DFT results

KLi2NbS4 in I-42m, (101) surface, against: InP by band alignment (HSE06, as a correction to r2SCAN+rVV10) (remark: about 1.5 eV less on a face of like energy) -> HSE06 conduction band offset relative to InP for the most stable surface 1.55 eV